Calculated properties

r2SCAN meta-GGA gives fcc Al Σ5 (310)[001] symmetric tilt grain boundary with O segregant (solute in interstitial positions, 0.99 per nm² of boundary area) a closest O-Al approach of 1.86 Å and an extra boundary-normal displacement of the grains compared with the clean boundary (positive = expansion) of 0.06 Å.